Relaxed structures from a DFT study of these cases:
- an O vacancy with added H near the interface of orthorhombic Hf0.5Zr0.5O2(100) on amorphous Al2O3
- an O vacancy near the interface of orthorhombic Hf0.5Zr0.5O2(100) on amorphous Al2O3

They can include metastable forms and reference structures, such as a clean host or a free molecule. Learned potentials proposed many of the starting structures, and made any amorphous part.

A periodic cell (Al54HHf25O180Zr25, charge +3), relaxed in r2SCAN:
285
Lattice="11.3069 0 0 0.0483 11.343 0 0 0 24.4208" pbc="T T T"
O 6.205 1.578 0.094
O 7.104 3.957 0.065
O 8.614 6.128 0.15
O 3.62 8.182 0.101
O 7.489 8.719 0.114
O 4.489 10.767 0.085
O 1.393 3.403 0.175
O 4.688 4.474 0.216
O 10.07 10.092 0.368
O 8.952 2.171 0.462
O 11.122 6.452 0.516
O 1.803 10.981 0.527
Zr 6.427 11.071 0.914
Zr 4.138 6.38 1.033
Zr 1.91 1.637 1.133
Zr 8.865 4.263 1.132
Zr 11.092 8.331 1.209
Hf 5.541 3.031 1.444
Hf 1.071 5.067 1.404
Hf 3.244 9.728 1.443
Hf 9.867 0.622 1.526
Hf 7.536 7.221 1.484
O 3.786 1.81 1.814
O 8.169 10.946 1.966
O 10.645 4.032 2.069
O 1.541 8.591 2.057
O 5.92 6.178 2.225
O 9.436 7.925 2.408
O 0.403 1.137 2.493
O 2.791 5.636 2.519
O 5.081 10.209 2.467
O 7.307 3.41 2.561
O 6.069 1.208 2.697
O 3.86 7.995 2.727
O 1.627 3.389 2.784
O 8.367 5.675 2.788
O 10.581 10.266 2.839
O 0.368 6.396 3.107
O 7.09 8.54 3.107
O 2.639 10.938 3.119
O 9.387 1.76 3.207
O 4.875 3.935 3.213
Zr 4.346 0.645 3.69
Zr 8.798 9.666 3.674
Zr 11.136 2.896 3.762
Zr 6.586 5.128 3.838
Zr 2.106 7.428 3.763
Hf 7.55 1.848 4.047
Hf 3.067 4.086 4.085
Hf 9.873 6.38 4.051
Hf 5.318 8.66 4.062
Hf 0.798 10.905 4.069
O 3.173 2.023 4.635
O 0.942 8.868 4.645
O 7.71 11.118 4.626
O 9.999 4.35 4.67
O 5.444 6.619 4.701
O 0.149 1.282 5.133
O 2.41 5.822 5.118
O 9.212 8.103 5.085
O 4.684 10.393 5.123
O 6.935 3.534 5.184
O 5.79 1.311 5.363
O 1.295 3.558 5.405
O 8.077 5.843 5.388
O 3.542 8.132 5.381
O 10.352 10.385 5.416
O 8.847 2.035 5.825
O 4.341 4.295 5.843
O 11.124 6.578 5.823
O 6.615 8.857 5.815
O 2.08 11.084 5.845
Zr 1.956 1.792 6.378
Zr 8.74 4.089 6.386
Zr 4.221 6.364 6.37
Zr 11.009 8.644 6.36
Zr 6.506 10.909 6.351
Hf 9.994 0.632 6.69
Hf 5.493 2.877 6.712
Hf 0.966 5.152 6.688
Hf 7.763 7.434 6.685
Hf 3.262 9.709 6.71
O 3.784 1.722 7.321
O 10.57 4.023 7.335
O 6.066 6.298 7.286
O 1.54 8.589 7.306
O 8.323 10.838 7.301
O 2.719 5.672 7.697
O 0.458 1.117 7.752
O 7.244 3.418 7.761
O 9.52 7.959 7.752
O 5.048 10.203 7.807
O 6.148 1.152 8.028
O 1.614 3.39 8.039
O 8.446 5.671 8.003
O 3.922 7.949 8.008
O 10.666 10.206 8.019
O 9.398 1.787 8.487
O 4.895 4.008 8.496
O 0.395 6.292 8.491
O 7.172 8.534 8.488
O 2.695 10.794 8.527
Zr 4.395 0.586 9.031
Zr 11.108 2.885 9.023
Zr 6.591 5.186 8.992
Zr 2.131 7.403 8.966
Zr 8.856 9.753 9.017
Hf 3.087 3.996 9.321
Hf 9.889 6.399 9.29
Hf 5.365 8.6 9.348
Hf 0.824 10.835 9.275
Hf 7.581 1.885 9.367
O 3.209 1.98 9.947
O 0.921 8.796 9.946
O 5.413 6.578 9.953
O 7.723 11.187 9.97
O 10.149 4.412 10.089
O 2.503 5.741 10.208
O 0.17 1.202 10.317
O 7.029 3.62 10.335
O 9.318 8.151 10.378
O 8.096 5.906 10.538
O 4.766 10.32 10.546
O 5.748 1.375 10.725
O 1.311 3.494 10.716
O 3.499 8.076 10.687
O 10.346 10.437 10.652
O 8.881 2.076 11.144
O 6.806 8.868 11.09
O 2.08 10.911 11.215
O 4.373 4.247 11.283
O 10.965 6.646 11.307
Zr 1.892 1.575 11.512
Zr 3.943 6.231 11.618
Zr 11.084 8.748 11.619
Zr 8.579 4.155 11.651
Zr 6.561 10.908 11.691
Hf 0.623 4.984 11.895
Hf 8.065 7.388 11.857
H 5.979 7.992 11.855
Hf 10.033 0.714 12.051
Hf 3.369 9.57 12.108
Hf 5.303 2.709 12.275
O 6.003 7.144 12.447
O 2.159 5.979 12.647
O 8.47 10.795 12.65
O 3.401 1.937 12.792
O 10.334 4.088 12.757
O 1.448 8.605 12.827
O 0.403 1.625 12.917
O 7.101 3.358 12.994
O 8.205 5.787 13.116
O 6.063 0.858 13.223
O 9.389 8.206 13.268
O 5.231 9.654 13.258
O 10.94 10.344 13.293
O 3.715 7.596 13.423
O 1.31 3.89 13.839
O 9.46 1.887 13.906
O 2.891 10.443 13.905
Al 10.971 2.923 14
Al 5.362 7.716 14.016
Al 9.281 9.925 14.039
O 4.384 3.768 14.13
Al 2.002 7.123 14.071
Al 2.831 2.912 14.174
Al 1.218 9.911 14.27
Al 7.975 2.683 14.362
O 0.215 6.391 14.525
O 5.851 6.05 14.727
Al 6.498 0.239 14.826
Al 7.628 5.652 14.796
Al 10.091 7.389 14.834
Al 4.253 9.989 15.021
Al 4.396 5.117 15.223
O 7.929 10.439 15.169
O 2.7 5.771 15.264
O 1.643 8.414 15.312
O 8.15 4.094 15.417
Al 0.941 4.947 15.426
O 7.091 1.722 15.463
O 5.39 8.533 15.525
O 10.201 9.062 15.475
O 2.218 2.216 15.568
O 10.819 3.812 15.624
O 8.758 6.679 15.71
O 0.824 10.999 15.67
O 5.148 11.305 15.806
Al 1.623 0.976 16.547
O 3.297 9.92 16.522
Al 9.393 3.9 16.724
Al 11.12 9.989 16.693
Al 8.267 10.235 16.935
O 4.391 4.86 16.96
Al 2.28 8.62 16.978
Al 6.12 8.121 17.1
Al 7.335 1.927 17.174
O 1.176 5.221 17.235
O 9.076 2.262 17.346
O 6.623 6.409 17.41
O 7.85 8.601 17.378
O 9.838 10.858 17.454
Al 4.363 11.013 17.505
Al 2.91 5.627 17.585
O 7.298 0.216 17.685
Al 8.545 6.87 17.723
O 2.8 0.661 17.83
O 0.432 1.356 17.801
O 6.44 3.206 17.775
O 3.155 7.348 17.766
Al 5.907 4.816 17.909
O 0.823 9.183 17.873
O 9.04 5.078 17.975
O 5.336 9.419 17.959
O 10.346 7.186 18.215
Al 10.074 1.121 18.343
Al 0.197 5.863 18.585
O 5.089 0.338 18.982
Al 1.649 1.095 19.185
Al 0.072 8.334 19.322
Al 6.908 0.104 19.416
O 3.137 5.344 19.36
O 1.237 6.988 19.467
O 5.865 4.902 19.666
O 7.996 6.791 19.695
Al 5.022 9.207 19.651
O 10.223 2.164 19.818
O 1.699 2.854 19.751
O 10.864 4.767 19.799
Al 3.076 7.241 19.808
O 8.861 0.213 19.884
O 5.024 7.464 19.862
O 3.244 9.189 19.863
Al 9.059 5.134 19.983
O 0.538 11.187 19.988
O 9.839 8.9 20.135
O 6.855 1.622 20.327
O 4.472 2.824 20.35
O 8.114 3.716 20.313
Al 3.077 3.868 20.283
Al 6.32 6.423 20.338
O 6.453 10.033 20.342
Al 4.451 1.073 20.437
Al 0.117 3.237 20.434
O 2.777 0.536 20.493
Al 6.284 3.361 20.512
Al 8.624 2.006 20.63
Al 2.064 10.24 20.749
Al 10.266 10.588 20.656
O 0.836 8.931 20.972
Al 8.912 7.705 21.148
O 9.308 6.002 21.578
O 3.043 7.174 21.802
O 5.014 0.298 21.954
O 2.537 4.298 21.959
O 7.741 8.708 22.039
O 0.24 2.779 22.137
O 6.42 6.24 22.074
Al 6.334 10.308 22.094
O 6.253 3.493 22.306
O 8.757 2.055 22.393
O 0.465 6.352 22.438
Al 0.276 8.111 22.411
O 2.779 10.111 22.422
O 10.283 10.58 22.402
O 5.294 8.9 22.522
Al 2.127 5.905 22.642
Al 3.591 8.565 22.795
Al 1.811 2.987 22.933
O 9.87 7.997 22.907
Al 3.656 0.148 23.099
Al 6.577 7.779 23.098
Al 10.059 6.006 23.293
O 2.744 1.602 23.402
Al 7.33 2.469 23.424
Al 10.2 2.473 23.405
Al 6.054 4.965 23.402
Al 8.847 9.593 23.398
O 7.446 10.889 23.367
O 10.033 4.227 23.775
O 0.817 8.946 23.827
Al 0.248 10.688 23.808
O 11.148 1.105 24.232
O 5.919 6.682 24.327
O 2.408 5.841 24.373

A periodic cell (Al54HHf25O180Zr25, charge +3), relaxed in r2SCAN:
285
Lattice="11.3069 0 0 0.0483 11.343 0 0 0 24.4208" pbc="T T T"
O 6.201 1.569 0.095
O 7.107 3.948 0.068
O 3.627 8.171 0.105
O 7.512 8.693 0.106
O 4.495 10.75 0.082
O 1.411 3.39 0.176
O 4.689 4.463 0.214
O 8.626 6.115 0.161
O 10.075 10.083 0.369
O 8.938 2.158 0.453
O 11.132 6.446 0.512
O 1.807 10.976 0.526
Zr 6.421 11.07 0.922
Zr 4.14 6.37 1.036
Zr 1.907 1.624 1.14
Zr 8.861 4.254 1.142
Zr 11.091 8.321 1.216
Hf 5.537 3.024 1.449
Hf 1.075 5.055 1.403
Hf 3.243 9.721 1.448
Hf 9.862 0.614 1.534
Hf 7.538 7.213 1.492
O 3.784 1.802 1.815
O 8.163 10.935 1.965
O 10.646 4.024 2.064
O 1.535 8.594 2.062
O 5.913 6.177 2.228
O 9.431 7.921 2.414
O 0.398 1.135 2.498
O 2.784 5.636 2.521
O 5.073 10.209 2.473
O 7.298 3.409 2.567
O 6.063 1.204 2.7
O 3.849 7.996 2.735
O 1.622 3.388 2.787
O 8.359 5.67 2.793
O 10.568 10.27 2.848
O 0.359 6.397 3.104
O 7.08 8.536 3.11
O 2.629 10.938 3.119
O 9.375 1.761 3.205
O 4.864 3.933 3.215
Zr 4.334 0.646 3.699
Zr 8.786 9.666 3.685
Zr 11.128 2.895 3.767
Zr 6.572 5.131 3.846
Zr 2.094 7.43 3.771
Hf 7.539 1.849 4.056
Hf 3.056 4.089 4.094
Hf 9.864 6.383 4.058
Hf 5.307 8.661 4.073
Hf 0.789 10.902 4.08
O 3.156 2.025 4.637
O 7.697 11.12 4.632
O 9.98 4.348 4.664
O 5.425 6.62 4.705
O 0.925 8.865 4.65
O 0.13 1.281 5.136
O 2.393 5.827 5.129
O 9.194 8.104 5.091
O 4.667 10.397 5.134
O 6.917 3.538 5.19
O 5.775 1.316 5.363
O 1.28 3.561 5.407
O 8.063 5.846 5.39
O 3.528 8.136 5.394
O 10.338 10.383 5.427
O 8.825 2.037 5.828
O 4.32 4.303 5.848
O 11.105 6.579 5.825
O 6.595 8.861 5.823
O 2.064 11.085 5.849
Zr 1.929 1.795 6.384
Zr 8.726 4.096 6.388
Zr 4.202 6.375 6.385
Zr 10.986 8.644 6.377
Zr 6.484 10.916 6.363
Hf 9.963 0.628 6.702
Hf 5.473 2.886 6.714
Hf 0.949 5.157 6.698
Hf 7.74 7.436 6.695
Hf 3.245 9.71 6.732
O 3.765 1.726 7.311
O 10.556 4.026 7.319
O 6.045 6.293 7.281
O 1.517 8.599 7.317
O 8.293 10.833 7.314
O 2.703 5.681 7.722
O 0.429 1.121 7.753
O 7.223 3.437 7.769
O 9.49 7.967 7.762
O 5.033 10.216 7.836
O 6.131 1.173 8.023
O 1.592 3.403 8.046
O 8.418 5.682 8.009
O 3.896 7.968 8.039
O 10.622 10.209 8.035
O 9.373 1.808 8.48
O 4.869 4.012 8.501
O 0.362 6.299 8.486
O 7.134 8.525 8.501
O 2.666 10.816 8.521
Zr 4.365 0.616 9.019
Zr 11.074 2.904 9.026
Zr 6.568 5.193 8.995
Zr 2.1 7.401 8.99
Zr 8.811 9.743 9.048
Hf 3.059 4.037 9.337
Hf 9.856 6.409 9.308
Hf 0.792 10.847 9.272
Hf 7.56 1.933 9.364
Hf 5.348 8.621 9.408
O 3.175 2.003 9.937
O 5.384 6.597 9.934
O 0.875 8.81 9.944
O 10.064 4.415 10.042
O 7.723 11.251 9.965
O 0.129 1.213 10.318
O 2.454 5.758 10.257
O 6.989 3.643 10.368
O 9.263 8.132 10.402
O 8.037 5.925 10.558
O 4.704 10.36 10.594
O 5.723 1.405 10.696
O 1.277 3.503 10.718
O 3.463 8.087 10.71
O 10.284 10.445 10.662
O 8.859 2.114 11.148
O 6.807 8.993 11.078
O 2.025 10.918 11.165
O 4.355 4.29 11.269
O 11.014 6.651 11.268
Zr 1.869 1.583 11.501
Zr 11.005 8.737 11.597
Zr 6.558 10.959 11.644
Zr 8.581 4.204 11.672
Zr 4.037 6.287 11.663
Hf 0.718 5.05 11.891
Hf 7.829 7.407 11.866
Hf 10.003 0.752 12.046
Hf 3.3 9.591 12.067
Hf 5.306 2.762 12.233
O 5.893 7.078 12.454
O 3.396 1.98 12.747
O 10.378 4.155 12.712
O 2.239 6.01 12.704
O 8.417 10.879 12.709
O 1.396 8.63 12.812
O 0.384 1.646 12.914
O 7.086 3.39 13.003
O 6.009 0.897 13.21
O 8.172 5.816 13.166
O 9.279 8.226 13.258
O 10.874 10.36 13.287
O 5.124 9.726 13.41
O 3.667 7.726 13.559
O 2.71 10.649 13.774
O 9.449 1.967 13.882
O 1.328 3.902 13.869
Al 10.966 2.979 13.958
Al 5.362 7.778 13.974
Al 9.24 9.924 14.018
O 4.375 3.792 14.118
Al 1.979 7.171 14.087
Al 2.841 2.915 14.156
Al 1.126 9.945 14.218
Al 7.968 2.744 14.367
O 0.197 6.414 14.508
Al 6.502 0.295 14.787
Al 7.572 5.697 14.845
O 5.783 6.085 14.808
Al 10.037 7.386 14.791
Al 4.08 10.354 14.81
Al 4.366 5.122 15.23
O 7.861 10.393 15.203
O 2.676 5.801 15.316
O 1.545 8.47 15.3
H 6.791 9.207 15.259
Al 0.927 4.977 15.428
O 6.169 8.45 15.42
O 7.152 1.718 15.464
O 2.321 2.136 15.545
O 8.119 4.126 15.458
O 10.143 9.068 15.469
O 10.812 3.832 15.603
O 0.805 10.997 15.666
O 5.089 0.042 15.772
O 8.77 6.674 15.756
O 3.443 9.783 16.334
Al 1.614 0.966 16.524
Al 9.408 3.903 16.718
Al 11.145 9.934 16.675
Al 2.308 8.607 16.915
O 4.394 4.832 16.967
Al 8.335 10.22 16.982
Al 7.369 1.911 17.181
O 1.172 5.19 17.248
Al 6.288 8.041 17.188
O 9.106 2.258 17.343
O 6.696 6.34 17.445
Al 4.396 10.931 17.446
O 7.963 8.593 17.503
O 9.9 10.86 17.455
Al 2.908 5.616 17.567
O 7.328 0.194 17.683
O 3.165 7.339 17.731
O 2.778 0.481 17.776
O 0.475 1.401 17.794
O 6.446 3.162 17.794
Al 8.644 6.832 17.759
Al 5.906 4.771 17.919
O 0.878 9.171 17.86
O 5.365 9.339 17.879
O 9.127 5.054 18.005
O 10.408 7.176 18.228
Al 10.125 1.131 18.33
Al 0.223 5.831 18.613
O 5.095 0.242 18.955
Al 1.681 1.05 19.163
O 3.161 5.325 19.346
Al 0.126 8.321 19.326
Al 6.948 0.071 19.417
O 1.278 6.966 19.474
Al 5.048 9.201 19.605
O 1.732 2.814 19.744
O 5.877 4.877 19.677
O 8.042 6.754 19.71
O 10.243 2.136 19.824
O 10.904 4.743 19.845
Al 3.11 7.219 19.799
O 5.072 7.452 19.82
O 3.276 9.166 19.832
O 8.868 0.184 19.893
Al 9.094 5.099 20.022
O 0.557 11.163 19.961
O 9.881 8.875 20.142
O 6.856 1.59 20.313
O 4.491 2.787 20.325
O 8.13 3.683 20.31
Al 3.102 3.846 20.272
Al 6.353 6.4 20.337
O 6.481 9.993 20.32
Al 4.49 1.033 20.411
Al 0.152 3.197 20.44
O 2.811 0.503 20.458
Al 6.298 3.335 20.516
Al 8.636 1.975 20.632
Al 2.103 10.214 20.738
Al 10.29 10.569 20.653
O 0.877 8.915 20.974
Al 8.946 7.686 21.162
O 9.325 5.977 21.604
O 3.082 7.154 21.793
O 5.037 0.263 21.934
O 2.556 4.28 21.947
O 7.76 8.691 22.032
O 0.262 2.753 22.144
O 6.438 6.219 22.072
Al 6.36 10.271 22.083
O 6.267 3.468 22.307
O 8.77 2.038 22.391
O 0.488 6.349 22.436
Al 0.297 8.106 22.417
O 2.811 10.092 22.408
O 10.309 10.571 22.398
O 5.318 8.874 22.522
Al 2.148 5.892 22.633
Al 3.618 8.547 22.798
Al 1.836 2.973 22.935
O 9.888 7.989 22.904
Al 3.681 0.133 23.09
Al 6.6 7.755 23.099
Al 10.08 5.992 23.31
O 2.763 1.583 23.391
Al 7.352 2.451 23.442
Al 10.211 2.462 23.407
Al 6.059 4.947 23.403
Al 8.857 9.581 23.404
O 7.455 10.872 23.363
O 10.048 4.212 23.784
O 0.828 8.941 23.834
Al 0.255 10.681 23.817
O 11.148 1.098 24.245
O 5.925 6.665 24.324
O 2.416 5.826 24.367

A periodic cell (Al54HHf25O180Zr25, charge +3), relaxed in r2SCAN:
285
Lattice="11.3069 0 0 0.0483 11.343 0 0 0 24.4208" pbc="T T T"
O 6.197 1.563 0.09
O 7.103 3.943 0.061
O 3.623 8.169 0.104
O 7.508 8.693 0.108
O 4.487 10.752 0.074
O 1.409 3.385 0.174
O 4.686 4.461 0.212
O 8.622 6.112 0.161
O 8.932 2.154 0.449
O 10.071 10.078 0.37
O 11.128 6.441 0.513
O 1.797 10.971 0.526
Zr 6.418 11.061 0.907
Zr 4.136 6.369 1.033
Zr 1.905 1.618 1.135
Zr 8.856 4.251 1.138
Zr 11.088 8.318 1.213
Hf 5.532 3.02 1.444
Hf 1.074 5.051 1.401
Hf 3.239 9.721 1.441
Hf 9.857 0.613 1.53
Hf 7.534 7.212 1.49
O 3.781 1.803 1.809
O 8.158 10.935 1.962
O 10.643 4.023 2.057
O 1.529 8.595 2.064
O 5.906 6.185 2.23
O 9.429 7.92 2.417
O 0.393 1.137 2.494
O 2.781 5.639 2.524
O 5.071 10.208 2.463
O 7.293 3.412 2.562
O 6.06 1.205 2.696
O 3.843 7.999 2.736
O 1.619 3.392 2.785
O 8.354 5.671 2.791
O 10.563 10.271 2.847
O 0.357 6.397 3.107
O 7.078 8.537 3.108
O 2.625 10.943 3.111
O 9.371 1.764 3.198
O 4.86 3.934 3.21
Zr 4.329 0.65 3.692
Zr 8.78 9.67 3.679
Zr 11.123 2.899 3.759
Zr 6.566 5.136 3.842
Zr 2.09 7.433 3.771
Hf 7.535 1.853 4.047
Hf 3.053 4.095 4.091
Hf 9.858 6.39 4.053
Hf 5.303 8.665 4.067
Hf 0.786 10.907 4.074
O 3.15 2.031 4.626
O 7.699 11.126 4.628
O 9.973 4.353 4.652
O 5.419 6.623 4.705
O 0.927 8.87 4.655
O 0.127 1.288 5.129
O 2.39 5.835 5.139
O 9.193 8.113 5.096
O 4.664 10.401 5.121
O 6.914 3.544 5.186
O 5.774 1.321 5.358
O 1.276 3.572 5.404
O 8.059 5.856 5.386
O 3.53 8.138 5.399
O 10.34 10.39 5.426
O 8.824 2.045 5.82
O 4.319 4.313 5.843
O 11.098 6.585 5.827
O 6.595 8.867 5.816
O 2.061 11.094 5.838
Zr 1.919 1.804 6.374
Zr 8.727 4.104 6.372
Zr 4.207 6.379 6.388
Zr 10.983 8.652 6.376
Zr 6.488 10.921 6.356
Hf 9.959 0.636 6.696
Hf 5.473 2.894 6.705
Hf 0.951 5.169 6.696
Hf 7.745 7.45 6.694
Hf 3.238 9.72 6.72
O 3.759 1.751 7.287
O 10.552 4.038 7.297
O 6.051 6.305 7.278
O 1.514 8.595 7.32
O 8.297 10.841 7.313
O 0.421 1.138 7.747
O 2.706 5.689 7.744
O 7.229 3.445 7.767
O 9.498 7.975 7.775
O 5.024 10.229 7.804
O 6.125 1.185 8.019
O 1.568 3.421 8.044
O 8.425 5.702 8.001
O 10.63 10.219 8.038
O 3.888 7.978 8.053
O 9.364 1.81 8.474
O 4.869 4.029 8.488
O 0.365 6.313 8.496
O 7.147 8.555 8.491
O 2.655 10.834 8.498
Zr 4.351 0.641 9
Zr 11.04 2.937 9.022
Zr 6.606 5.173 8.974
Zr 2.09 7.434 9
Zr 8.819 9.757 9.055
Hf 3.045 4.054 9.306
Hf 9.859 6.418 9.317
Hf 0.787 10.895 9.269
Hf 7.558 1.922 9.375
Hf 5.351 8.666 9.382
O 3.139 2.032 9.892
O 5.43 6.61 9.903
O 9.973 4.415 9.973
O 0.919 8.854 9.968
O 7.715 11.239 9.968
O 0.117 1.264 10.314
O 2.442 5.78 10.295
O 6.986 3.644 10.377
O 9.285 8.135 10.441
O 4.71 10.398 10.489
O 8.029 5.946 10.579
O 5.702 1.406 10.693
O 10.318 10.458 10.663
O 1.269 3.593 10.752
O 3.523 8.123 10.754
O 8.858 2.124 11.143
O 6.77 8.96 11.075
O 2.041 11.011 11.141
O 4.349 4.258 11.216
O 11.108 6.666 11.284
Zr 1.848 1.678 11.485
Zr 4.151 6.248 11.518
Zr 11.045 8.749 11.62
Zr 8.62 4.215 11.682
Zr 6.502 10.953 11.674
Hf 7.819 7.434 11.879
Hf 9.994 0.757 12.042
Hf 0.911 5.174 11.992
Hf 3.314 9.724 12.025
Hf 5.346 2.761 12.222
O 5.801 7.067 12.537
O 10.461 4.228 12.642
O 3.412 1.969 12.716
O 8.429 10.855 12.681
O 2.519 6.189 12.807
O 0.379 1.664 12.918
O 1.458 8.646 12.854
O 7.086 3.467 13.007
O 6.144 1.003 13.196
O 8.166 5.846 13.175
O 9.312 8.217 13.249
O 5.115 9.964 13.16
O 10.886 10.36 13.286
O 9.43 2.025 13.826
O 1.395 3.955 13.809
O 2.72 10.644 13.806
Al 10.963 3.03 13.902
Al 9.243 9.918 14.005
Al 2.855 2.877 14.138
O 4.401 3.724 14.136
Al 5.37 7.52 14.146
Al 2.066 7.278 14.207
O 3.747 8.127 14.217
Al 1.133 9.99 14.235
Al 7.913 2.701 14.349
O 0.27 6.412 14.462
Al 6.446 0.266 14.768
Al 10.089 7.386 14.787
Al 4.058 10.001 14.789
Al 7.639 5.643 14.861
O 5.816 5.948 14.889
H 6.894 9.178 15.193
O 7.854 10.385 15.174
Al 4.368 5.003 15.292
Al 0.974 4.967 15.429
O 2.716 5.775 15.378
O 6.255 8.425 15.366
O 1.409 8.508 15.401
O 7.108 1.685 15.476
O 8.145 4.071 15.453
O 10.103 9.074 15.476
O 2.242 2.239 15.557
O 10.841 3.848 15.556
O 0.779 11.042 15.667
O 5.105 11.193 15.691
O 8.836 6.632 15.751
O 3.351 9.791 16.414
Al 1.617 0.996 16.514
Al 9.445 3.878 16.701
Al 11.164 9.917 16.66
O 4.4 4.779 17.025
Al 2.266 8.602 16.997
Al 8.363 10.21 16.951
Al 7.393 1.893 17.18
Al 6.337 8.037 17.17
O 9.133 2.233 17.316
O 1.167 5.176 17.258
O 6.721 6.33 17.434
Al 4.376 10.92 17.397
O 9.917 10.852 17.45
O 8 8.579 17.485
Al 2.909 5.593 17.582
O 7.346 0.173 17.673
O 2.81 0.562 17.755
O 0.486 1.412 17.801
O 6.484 3.153 17.803
Al 8.669 6.809 17.758
O 3.141 7.316 17.758
O 5.372 9.3 17.837
Al 5.938 4.759 17.932
O 0.846 9.191 17.917
O 9.144 5.027 17.994
O 10.415 7.158 18.239
Al 10.143 1.114 18.322
Al 0.227 5.814 18.63
O 5.096 0.186 18.93
Al 1.698 1.058 19.155
Al 0.111 8.307 19.346
Al 6.961 0.038 19.403
O 3.152 5.315 19.365
O 1.267 6.955 19.499
Al 5.04 9.199 19.564
O 5.883 4.872 19.683
O 8.044 6.737 19.707
O 10.233 2.121 19.818
O 1.731 2.809 19.759
Al 3.107 7.208 19.805
O 5.066 7.449 19.823
O 3.266 9.159 19.814
O 8.863 0.162 19.904
O 10.899 4.728 19.857
Al 9.091 5.08 20.029
O 0.562 11.177 19.973
O 9.872 8.864 20.151
O 6.845 1.567 20.293
O 4.495 2.77 20.308
O 8.126 3.664 20.31
Al 3.105 3.832 20.281
Al 6.348 6.401 20.338
O 6.481 9.964 20.305
O 2.827 0.492 20.441
Al 4.509 1.013 20.382
Al 0.144 3.177 20.44
Al 6.297 3.32 20.51
Al 8.629 1.952 20.627
Al 2.101 10.214 20.727
Al 10.297 10.561 20.655
O 0.867 8.921 20.98
Al 8.941 7.673 21.165
O 9.318 5.966 21.609
O 3.077 7.151 21.797
O 5.044 0.251 21.917
O 2.562 4.272 21.956
O 7.757 8.681 22.034
O 0.256 2.743 22.145
O 6.434 6.215 22.074
Al 6.362 10.254 22.067
O 6.26 3.458 22.302
O 8.763 2.027 22.387
O 0.485 6.343 22.439
Al 0.295 8.1 22.42
O 2.811 10.088 22.4
O 10.305 10.565 22.402
O 5.317 8.869 22.53
Al 2.146 5.885 22.633
Al 3.616 8.545 22.795
Al 1.831 2.965 22.933
O 9.886 7.981 22.907
Al 3.686 0.131 23.07
Al 6.596 7.75 23.102
Al 10.078 5.986 23.31
O 2.759 1.573 23.385
Al 7.346 2.446 23.436
Al 10.204 2.455 23.404
Al 6.054 4.94 23.397
Al 8.856 9.577 23.4
O 7.451 10.864 23.354
O 10.042 4.206 23.782
O 0.826 8.936 23.836
Al 0.251 10.677 23.815
O 11.141 1.094 24.244
O 5.923 6.66 24.326
O 2.413 5.824 24.368
